Computed values

At the B2GP-PLYP-D3(BJ)//ωB97X-D3(BJ) level, the gas-phase dissociative electron attachment e⁻ + YCl2(OEt) → YCl2⁻ + OEt (remark: not checked against measurements; a structure keeps a stray imaginary mode) shows a thermochemical threshold at 0 K of 3.52 eV. At the RPBE ΔSCF on r2SCAN+rVV10 geometries level, an N atom (bonded to 2 C and Sn) of intact adsorbed Sn(NMe2)4 on bare NiAl(110) (coverage 1.08 per nm²) (remark: not checked against measurements; partly dissociated, with a bond stretched by over 18%; the hole is probably overscreened in this small cell; a charge-transfer final state, so the main line may lie higher) shows a N 1s binding energy shift with respect to N bound to 2 C and one Sn in gas-phase TDMASn after adding the work function of the adsorbate-free surface of -0.61 eV. According to rev-vdW-DF2, the bond scission of adsorbed HCOOH that gives COOH* and H* on iridium (111) has a d(C–H) at the transition state for the bond being cleaved of 1.19 Å, a ν‡ (magnitude of the imaginary frequency, fixed slab) of 208 1/cm, a net adsorbate charge at the transition state from Bader analysis of -0.34 e and an E_ZPE(TS) − E_ZPE(IS) of -0.09 eV. At the r2SCAN ΔSCF level, a nearest-neighbor Hᵢ–Mg(Zn) pair in InGaZnO₄ [P2/m, No. 10] (Ga and Zn ordered in rows, charge +1, atom: O with 1 H at 0.97 Å, 1 Ga at 1.95 Å, 1 Mg at 2.02 Å and 1 Zn at 2.10 Å, 1.0 Å from the defect) (remark: such values missed their lab check) shows a ΔEB(O 1s) relative to the same site in the perfect lattice of 2.41 eV, an O 1s binding energy minus its site-averaged value in the defect-free lattice of 2.48 eV, an initial-state O 1s binding-energy shift with respect to the corresponding site in the pristine crystal of 1.63 eV and a ΔEB(O 1s) due to final-state effects (vs. the same site in the pristine host) of 0.78 eV. According to TASK on r2SCAN geometries, B-substituted 3C-SiC (F-43m) at a doping level of 1.8×10²¹ atoms/cm³ (3.7% of C lattice positions) (periodically doped with neutral impurities, r2SCAN cell parameters from before doping, excluding SOC) (remark: not checked against measurements; its carriers are neither clearly free nor bound; the valence band edge is ill-defined) has a computed mean energy of the majority-spin in-gap impurity band above the valence band maximum of 0.12 eV, a computed lower edge of the spin-up (majority) impurity band in the bandgap relative to EV of -0.04 eV, a computed in-gap impurity band (IB) upper edge for majority spin (VBM = 0) of 0.34 eV, a filling fraction of the dopant-induced majority-spin band in the gap of 95 %, a percentage boron character of the dopant-induced in-gap band in the majority spin channel of 17 % and a total projected weight on B's neighbors of the in-gap impurity states in the majority spin channel of 16 %. According to transition-state theory on optB88-vdW//r2SCAN+rVV10, Mo(CO)6 adsorbed on a full inhibitor layer of (dimethylamino)trimethylsilane (bound by SiMe3(NMe2) → SiC5H14N* + ½ H2; 2.0 per nm²), less one molecule per cell, on pristine Mo(110) (A = 1.54 nm² per cell) (remark: not checked against measurements; the adsorbed molecule has taken so much charge that it has all but reacted; with estimated vibrations) has an Arrhenius Ea for molecular desorption at 250 °C of 5.13 eV, a log10[k_des,mol (s⁻¹)] at 150 °C of -40.6, a log10[k_des,mol (s⁻¹)] at 250 °C of -28.9 and a log10[k_des,mol (s⁻¹)] at 350 °C of -21.0. At the HSE06 (relaxed in HSE06) level, the Cl_O defect in amorphous Ga₂O₃ (O site, d(Ga–O) = 1.83, 1.91, 1.92 Å in the defect-free cell) (remark: a learned potential made the glass; not checked against measurements; one site in one model; the ion has left its site, so it's more like an interstitial near a neutral vacancy) shows a trap depth Ec − Et (+/-) of 0.03 eV. At the DFT-r2SCAN level, interstitial N at the coincidence interface of Al3Sc(111) with N-terminated TiN(111) (most stable interstitial site, 0.87 nm² per solute atom, 1:4 coincidence of surface unit cells, 0° in-plane rotation, strain in TiN of -3.4% and -3.4%) (remark: not checked against measurements; an idealized interface, with no sites tried inside the TiN) shows a ΔE for moving the solute from an interstitial site in bulk Al₃Sc to the segregation site (negative = downhill) of -0.22 eV. According to PBE0-D3(BJ), the gas-phase reaction SiMe3(NEt2) + H2O → SiMe3(OH) + HNEt2 (remark: not checked against measurements) has a ΔH(298 K) of reaction of -46.3 kJ mol⁻¹ and a reaction entropy at 298 K and 1 bar of 30 J/(mol K). According to transition-state theory on ωB97M-V//PBE0-D3(BJ), the gas-phase reaction Se(OMe)2 + NH3 → Se(NH2)(OMe) + MeOH (remark: not checked against measurements; the barrier from the reactants' complex may be much higher) has a log10 of the rate per molecule in s⁻¹ at a co-reactant partial pressure of 100 Pa and 200 °C of -13.0, a log10 of the rate per molecule in s⁻¹ at a co-reactant partial pressure of 100 Pa and 300 °C of -10.3 and a log10 of the rate per molecule in s⁻¹ at a co-reactant partial pressure of 100 Pa and 400 °C of -8.4. According to DFT-HSE06, the Sb(Se) defect in monoclinic As₂Se₃ (Wyckoff position 4e, coordinated by 2 As at 2.45 Å on average) (remark: a charge may not be stable; not checked against measurements) has a max. stable charge state q of 3 e. According to DFT-r2SCAN, tetragonal (P42/nmc) ZrO₂ doped with 6.25 at.% Si (cation basis) (on a (001) polar-phase template at -2% epitaxial strain, in its own energetically favored orientation, one Zr₃₀Si₂O₆₄ quasirandom configuration) (remark: not checked against measurements) has a one third of the trace of the optical dielectric tensor of 4.95. At the scalar-relativistic r2SCAN level, an isolated pair of neutral Be and V atoms (lowest electronic state found, the interaction energy over the bare nuclei's repulsion) (remark: not checked against measurements; r2SCAN's free V atom has a configuration that isn't the lowest in CCSD(T)) shows a Coulomb screening function at an internuclear distance of 2 Å of -0.00103. According to ωB97M-V//ωB97X-D3(BJ), the product complex of the gas-phase ligand exchange Rh(C2H4)2Cp + AlH3 → RhH(C2H4)2 + AlH2Cp (singlet state) (remark: not checked against measurements) has a ΔH_298 with respect to the isolated reactants of -72.8 kJ mol⁻¹. According to DFT-r2SCAN, interstitial N at the coincidence interface of B20 CoSi(001) with bcc Ta(110) (one solute atom per 1.15 nm², matched at 6:15 surface cells, rotated by 1°, Ta strained by 2.7% and -3.2%) (remark: not checked against measurements; an idealized interface, with no sites tried inside the Ta; the host has moments that may be an artifact; the interface was relaxed in a higher electronic state; the conductor would break within itself first) has a free-surface segregation energy from an interstitial site in bulk CoSi (negative if bound) (solute on the Ta fracture surface) of -6.31 eV. According to rev-vdW-DF2, BH₂Cl adsorbed on the Rh (211) facet has an adsorption-induced change in zero-point energy of -0.03 eV, a q_ads (Bader) of -0.15 e, a work function change upon adsorption at one adsorbate per 1.07 nm² of -0.10 eV and a maximum harmonic vibrational wavenumber of the adsorbate of 1686 1/cm.